| Compound | Functional | Work of separation [J/m²] | Shortest distance across [Å] | Interface dipole [eV] |
|---|---|---|---|---|
| orthorhombic InOF (101) on a cubic RbMnF₃ (110) substrate | r2SCAN+rVV10 | 1.12 | 2.08 | -0.09 |